{"compound": "Fm-3m CdF2(110) on P21/c La2Si2O7(011)", "method": "r2SCAN+rVV10 with HSE06 band edges", "valence offset (film less substrate) [eV]": -1.98, "conduction offset (film less substrate) [eV]": -3.70}
{"compound": "cubic AlP(110)/cubic K2Se(110)", "method": "r2SCAN+rVV10 with HSE06 band edges", "valence offset (film less substrate) [eV]": 0.906, "conduction offset (film less substrate) [eV]": 0.210}
{"compound": "Pnma MoO3(100) on I-42m Cu2WS4(001)", "method": "r2SCAN+rVV10", "work of separation [J/m²]": 0.314, "shortest distance across [Å]": 3.25, "interface dipole [eV]": 1.01}
{"compound": "hexagonal WN(10-10)/tetragonal GeO2(100), lattice match 2", "method": "r2SCAN+rVV10", "remark": "this method failed a lab check: work of separation", "work of separation [J/m²]": 1.11}
{"compound": "cubic CsF(100)/cubic Y2O3(110)", "method": "r2SCAN+rVV10", "work of separation [J/m²]": 0.803, "shortest distance across [Å]": 2.22, "interface dipole [eV]": -1.42}
{"compound": "hexagonal close-packed Lu(10-10)/cubic ZnS(100) Schottky contact", "method": "r2SCAN+rVV10 with HSE06 band edges", "remark": "this method failed a lab check: a barrier's change between two metals on one substrate", "electron barrier [eV]": 1.39, "hole barrier [eV]": 2.02}
{"compound": "NbW9", "space_group": "P-1", "system": "(1-12) surface", "method": "r²SCAN", "surface energy [J/m²]": 3.4}
{"compound": "tetragonal SnO2(101)/rhombohedral Ba3W2O9(11-20)", "method": "r2SCAN+rVV10 with HSE06 band edges", "valence offset (film less substrate) [eV]": -0.447, "conduction offset (film less substrate) [eV]": -2.52}